Simulation summary

compound, case, method, remark, energy of the crystal that it was cut from relative to the bulk monoclinic (P21/c) phase [meV per cation]
a free-standing (001) film of 6 cation layers cut from tetragonal (P42/nmc) HfO2, "indexed on a 3.6 × 3.6 × 5.2 Å cell, with 2 HF taken up on each face per 25 Å² cell", PBEsol on r2SCAN+rVV10 geometries, not checked against measurements, 134.8